Simulation summary

At the r2SCAN meta-GGA level, Co$_3$Hf$_2$In$_3$Zn$_3$Zr (space group Imm2, orthorhombic) shows an average distance between Hf and its 8 nearest neighbours of 2.735 angstrom.
According to r2SCAN meta-GGA, Hf$_2$In$_3$NbTi$_6$ (space group Cmmm, orthorhombic) has an average distance between Hf and its 8 nearest neighbours of 2.905 angstrom.
According to r2SCAN meta-GGA, Hf$_2$Ru$_6$Sc$_3$Zr (space group Immm, orthorhombic) has an average distance between Hf and its 8 nearest neighbours of 2.781 angstrom.